DFT results

We ran r²SCAN on an O vacancy near the interface of amorphous HfO2 on amorphous In3GaZn2O8 (6.3 Å into the amorphous In3GaZn2O8 from interface 2, total charge +2, reaction: H in the O vacancy + H on a nearby anion → the vacancy + H2) (remark: one path at one site in one model; the products have a lower arrangement; only H's modes are counted, with one too many at the saddle; not checked against measurements) and found that its zero-point vibrational energy (ZPVE) correction to the forward barrier height, with H is -0.115 eV, its ZPE correction to the forward barrier (D) is -0.081 eV, its ZPE(transition state) − ZPE(final state) for hydrogen is -0.005 eV, its zero-point vibrational energy correction to the reverse activation barrier, deuterium isotope is -0.004 eV, its ZPE correction to the reaction energy (H) is -0.109 eV and its ΔZPE of reaction for D is -0.077 eV. We ran r2SCAN+rVV10 on In_4/MgO(100) (clean surface) (most stable flat-lying geometry) and found that its shortest In-In distance in the cluster is 2.97 Å, its d<sub>min</sub> to surface O is 2.48 Å, its cluster charge by Bader (QTAIM) partitioning is -0.19 e, its Hirshfeld-partitioned net spin moment on the supported cluster is 0.0 Bohr magnetons and its E<sub>adh</sub>, frozen free-cluster reference (positive = bound) is 2.76 eV. When an In atom (bonded to 6 O; 3.98 Å from the defect) at an O vacancy holding one H (charge -1; as H on metal; the missing O was bonded to 2 In and 1 Ga; nearest metals In at 1.7 Å, In at 1.8 Å, In at 2.1 Å, In at 3.0 Å and In at 3.6 Å) in non-crystalline In–Ga–Zn oxide with [In]:[Ga]:[Zn] = 4:1:1 is calculated with r²SCAN (remark: not checked against measurements; a learned potential made the glass; it may ionize in a larger cell; metals trap two of the electrons, and in HSE06 such forms are almost never as stable as charge +1; without the cell's charged background, about 0.2 eV higher per unit of positive charge; with the core hole its sign may differ), the initial-state ΔBE(In 1s) vs. the In mean in the defect-free film is 0.02 eV and the initial-state In 1s core-level binding energy shift relative to the same atom in the defect-free structure is 0.21 eV. We ran DD-PBE0 on HSE06 geometries on a nearest-neighbor Al<sub>Si</sub>–V<sub>N</sub> pair in β-trisilicon tetranitride (charge -1, spin 1/2, on the N site with 3 Si at a mean 1.73 Å, about Cs symmetry, nucleus: N with 3 Si at 1.72 to 1.76 Å, 1.76 Å from the atom with the most spin, mean of 2 alike) and found that its ¹⁴N isotropic hyperfine coupling constant is 16.2 MHz, its dipolar hyperfine coupling T of ¹⁴N (A∥ = A<sub>iso</sub> + 2T) is 2.12 MHz, its e²Qq/h (¹⁴N) is -2.31 MHz and its integrated spin magnetization in the atom's Voronoi volume is 0.043 electrons. We ran PBEsol ΔSCF on r2SCAN+rVV10 geometries on a C atom (bonded to 3 F and C; one of 2 alike) of intact adsorbed hexafluoroacetylacetone (enol) on fluorinated (-111) face of monoclinic-phase HfO<sub>2</sub> carrying 18.3 fluorine atoms per square nanometer (adsorbed at a surface density of 0.76 × 10¹⁴ per cm²) (remark: its lab check passed, but had no case like this; the surface is metastable, as it has a lower form; a bond of the surface opens) and found that its C 1s core-level binding energy (CLBE, from the surface's pre-adsorption vacuum level, aligned to one measured peak) is 298.39 eV. When the reaction CHCN* → CH* + CN* on Ni(111) is calculated with optB88-vdW//rev-vdW-DF2 (remark: not checked against measurements), the reaction energy E<sub>rxn</sub>, non-interacting separate adsorbates is -0.27 eV. When the point defect Hf<sub>Zr</sub> in Pb<sub>2</sub>ZrTiO<sub>6</sub> (lead zirconate titanate 50/50) in R3m, no. 160 (using elemental reference phases for the atomic chemical potentials) is calculated with rev-vdW-DF2 with HSE06 band edges (remark: not checked against measurements), the defect formation energy with E<sub>F</sub> halfway between the VBM and CBM is -0.15 eV and the favoured charge state with the Fermi energy at the middle of the band gap is 0.00 e. We ran r²SCAN on a freestanding 0.42-nm-diameter nanowire oriented along the [111] direction of Mo<sub>3</sub>Al in Pm-3n, no. 223 (modeled as a periodic Al<sub>2</sub>Mo<sub>6</sub> cell of 8 atoms) (remark: this method missed its lab check on elements' work functions; partly reconstructed from the ideal cut; magnetic here, unlike the bulk, perhaps spuriously; counted from a Fermi level inside its gap) and found that its work function is 3.81 eV. We ran PBEsol ΔSCF on r2SCAN+rVV10 geometries on a surface O atom (bonded to Ga and In, and to C of the adsorbate; 2.6 Å below the adsorbate-free surface's top heavy atom) beside intact adsorbed CO on amorphous InGaZnO4 with 6.9 OH per nm² (coverage 0.86 per nm²) (remark: its lab check passed, but had no case like this; one small patch, and a learned potential made the glass; the surface is metastable, as it has a lower form; at best metastable, as a reacted form is lower; a bond of the surface opens) and found that its O 1s core-level binding energy (CLBE, from the surface's pre-adsorption vacuum level, aligned to one measured peak) is 536.71 eV and its O 1s CLS relative to the substrate component is 2.07 eV. We ran r²SCAN on an O vacancy with 2 added F atoms near the amorphous Al<sub>2</sub>O<sub>3</sub>/bixbyite In<sub>2</sub>O<sub>3</sub>(001) interface (1.2 Å from interface 1 on the amorphous Al<sub>2</sub>O<sub>3</sub> side) (remark: one site in one model; a lower structure may be missing; not checked against measurements) and found that its binding energy (positive if bound) relative to 2 free F atoms (Fermi level at the VBM of bixbyite In2O3) is 5.96 eV, its binding energy (positive if bound) relative to 2 free F atoms (Fermi level at mid-gap of bixbyite In2O3) is 7.63 eV and its binding energy (positive if bound) relative to 2 free F atoms (Fermi level at the CBM of bixbyite In2O3) is 9.29 eV. We ran ωB97M-V//ωB97X-D3(BJ) on RhH(OAc)<sub>2</sub>⁻(g) → RhH(OAc)(g) + OAc⁻(g) (remark: not checked against measurements) and found that its reaction energy for dissociation at 0 K is 2.53 eV. When N on O's site in amorphous Ga-Zn oxide (Ga:Zn = 2:1) (at an O site originally bonded to Ga at 1.89 Å, Ga at 1.93 Å, Ga at 1.96 Å) is calculated with HSE06 (relaxed in HSE06) (remark: a learned potential made the glass; not checked against measurements, and a related check on crystals missed; one site in one model; includes a lasting rearrangement of the glass), the O vacancy filling energy relative to ½N<sub>2</sub> (q = 0 empty, q = -1 filled, E<sub>F</sub> at the CBM, negative if exothermic) is -1.23 eV and the O vacancy filling energy relative to ½N<sub>2</sub> (q = +2 empty, q = -1 filled, E<sub>F</sub> at the CBM, negative if exothermic) is -0.92 eV.